With TPSS, we obtain for rocksalt silicon carbide (remark: doubtful: it includes the strain energy of another functional's geometry) an energy relative to the R3m structure of 703.4 meV/atom.